* orthorhombic Pd2PtCu (space group No. 65): GGA-PBEsol centre of the filled Cu d states -1.87 eV
* orthorhombic La3Cu4Pb4 (space group No. 71): r²SCAN centre of the filled Cu d states -2.73 eV